Within HSE, O interstitial in amorphous In-Ga-O (In:Ga = 1:5) (remark: a learned potential made the glass; not checked against measurements, and a related check on crystals missed) is found to have a σ of ε(0/-2) over sites of 0.19 eV.
chlorine incorporated in place of oxygen in the amorphous InGaZnO$_{4}$ network was studied in HSE06 (relaxed in HSE06) (remark: a learned potential made the glass; not checked against measurements; some of its traps are shallow in r2SCAN, and may ionise in a larger cell), where its σ of ε(+1/-1) over sites equals 0.47 eV.
O interstitial in amorphous In-Ga-Zn-O (In:Ga:Zn = 3:2:1) was studied in HISS (remark: a learned potential made the glass; not checked against measurements, and a related check on crystals missed), where its σ of ε(0/-2) over sites equals 0.21 eV and its standard deviation of ε(0/-2) − E$_{VBM}$ across sites equals 0.21 eV.
H interstitial in amorphous In-Mg-O (In:Mg = 5:1) was studied in DD-PBE0 (remark: a learned potential made the glass; not checked against measurements), where its standard deviation over sites of the (+1/-1) transition level (only hydride configurations counted for charge -1) equals 0.20 eV.
a substitutional H on an O site in amorphous indium tin oxide (In/Sn = 5/1) was studied in HSE06 (relaxed in HSE06) (remark: a learned potential made the glass; not checked against measurements; the RPA puts such levels lower in energy; some of its traps are shallow in r2SCAN, and may ionise in a larger cell; leaves out sites that trap nothing; at some sites another trap is over 1 eV lower), where its σ of ε(+1/-1) over sites equals 0.36 eV and its SD of the (+1/-1) CTL over sites, with any downhill hop taken in both charge states equals 0.48 eV.
interstitial H in amorphous In2O3 (in cells of 150 atoms) was studied in HSE06 (relaxed in HSE06) (remark: a learned potential made the glass; not checked against measurements; the RPA puts such levels lower in energy; some of its traps are shallow in r2SCAN, and may ionise in a larger cell), where its σ of ε(+1/-1) over sites equals 0.34 eV and its SD of the (+1/-1) CTL over sites, with any downhill hop taken in both charge states equals 0.33 eV.